DFT results

At the DFT (r2SCAN) level, CrSi2-type NbGe₂ shows a shortest Ge–Ge bond length of 2.66 Å and a NN Nb–Ge separation of 2.69 Å.
At the DFT (r2SCAN) level, YCrMnSi₂ (space group I4̄m2) shows a shortest Si–Si bond length of 2.38 Å, a NN Cr–Si separation of 2.46 Å, a NN Mn–Si separation of 2.46 Å and a NN Y–Si separation of 3.08 Å.
At the DFT (r2SCAN) level, NiPtAu₂ (space group R3m) shows a NN Ni–Pt separation of 2.55 Å, a NN Ni–Au separation of 2.67 Å and a shortest Au–Au bond length of 2.81 Å.
At the r2SCAN+U level, CaNiSi₄O₁₀ (space group P2) shows a NN Si–O separation of 1.59 Å, a NN Ni–O separation of 1.94 Å and a NN Ca–O separation of 2.33 Å.
According to r2SCAN+rVV10, Tl₂HgAuCl₆ (space group C2/m) has a NN Hg–Cl separation of 2.34 Å, a NN Au–Cl separation of 2.43 Å and a NN Tl–Cl separation of 3.18 Å.
At the r2SCAN+U level, Sr2LaV3O9 (space group C2/m) shows a NN V–O separation of 1.81 Å, a NN La–O separation of 2.65 Å and a NN Sr–O separation of 2.68 Å.
At the r2SCAN+rVV10 level, Na₃EuBr₆ (space group R3) shows a NN Eu–Br separation of 2.85 Å and a NN Na–Br separation of 2.89 Å.
At the DFT (r2SCAN) level, YFeAl₂ (space group Cmcm) shows a NN Fe–Al separation of 2.53 Å and a NN Y–Fe separation of 2.89 Å.